First-principles data

## 180°-twisted heterobilayer of CdCl₂ atop ZrSe₂ sliding from the stacking sequence AbC AcB to AbC BaC, atomic planes listed from the bottom, A/B/C for anions, layers strained to share one in-plane unit cell
LDA results
remark: not checked against measurements; the LDA lacks long-range dispersion
interlayer binding energy per area in AbC AcB stacking: 9.10 meV Å⁻²

## polar α-In₂Se₃-type monolayer Al₂Se₃ covered with a monolayer of WS₂, 2×2/√3×√3 stacking, 30° rotation, mismatch taken up by the polar layer, its dipole and fourfold-coordinated side facing WS₂
rev-vdW-DF2 results
remark: not checked against measurements; sensitive to the choice of valence shells
binding energy between the layers: 16.31 meV Å⁻²
van der Waals gap (distance between facing atomic planes): 3.420 Å

## a bilayer of GaSe-type Ga2SSe (S-Ga-Ga-Se from the bottom) on GaS sliding from AbbA BccB to AbbA CaaC stacking, sites lettered from the bottom, anions in capitals, strained to a common lattice
optB86b-vdW results
remark: not checked against measurements; sensitive to the choice of valence shells
interlayer binding energy (in AbbA BccB stacking): 19.01 meV/Å²
sliding barrier (out of AbbA BccB stacking): 14.72 meV per unit cell
sliding barrier per area (out of AbbA BccB stacking): 1.285 meV/Å²
sliding barrier (out of AbbA CaaC stacking): 14.48 meV per unit cell
peak interlayer shear stress (out of AbbA BccB stacking): 307 MPa

## monolayer PtSe2 on a polar monolayer of α-In2Se3-type Al2Se3, 1×1 on 1×1 cells, the polar layer strained to fit, the polar layer's dipole away from PtSe2, which lies on its sixfold side
rev-vdW-DF2 results
remark: not checked against measurements; sensitive to the choice of valence shells
binding energy between the layers: 18.80 meV Å⁻²
van der Waals gap (distance between facing atomic planes): 3.020 Å

## 4-layer MoSe₂ slab with the stacking sequence AbA/BcB/CaC/BcB, anion positions in capital letters, lowest atomic plane first
rev-vdW-DF2 results
remark: not checked against measurements; sensitive to the choice of valence shells
interlayer adhesion energy per interface: 22.61 meV Å⁻²

## 5-layer stack of H-MoTe2 in AbA BcB CaC BcB AbA stacking, anion positions in capital letters, lowest atomic plane first
LDA results
remark: not checked against measurements; the LDA lacks long-range dispersion
interlayer adhesion energy per interface: 13.65 meV Å⁻²

## bilayer of HfSSe (Se-Hf-S from the bottom) on GaSe sliding from AbbA BcA to AbbA CaB stacking, atomic planes listed from the bottom, A/B/C for anions, layers strained to share one in-plane unit cell
rev-vdW-DF2 results
remark: not checked against measurements; sensitive to the choice of valence shells
interlayer binding energy (in AbbA BcA stacking): 17.50 meV/Å²
sliding barrier out of AbbA BcA stacking: 19.94 meV per unit cell
sliding barrier per area (out of AbbA BcA stacking): 1.657 meV/Å²
interlayer slip barrier from AbbA CaB stacking: 8.00 meV per unit cell
peak interlayer shear stress (out of AbbA BcA stacking): 343 MPa

## a 4-layer stack of WS2 in AbA BaB AbA BaB stacking, sites lettered from the bottom, anions in capitals
optB86b-vdW results
remark: not checked against measurements; this method probably binds layers somewhat too strongly
interlayer adhesion energy per interface: 25.36 meV Å⁻²

## 4-layer stack of BN in Ab Ca Ab Ba stacking, anion positions in capital letters, lowest atomic plane first
optB86b-vdW results
remark: not checked against measurements; this method probably binds layers somewhat too strongly
interlayer adhesion energy per interface: 25.28 meV Å⁻²

## antiparallel bilayer of Bi2Se3 sliding from AbCaB CbAcB to AbCaB AcBaC stacking, anion positions in capital letters, lowest atomic plane first
LDA results
remark: not checked against measurements; the LDA lacks long-range dispersion
binding energy between the layers: 15.35 meV Å⁻²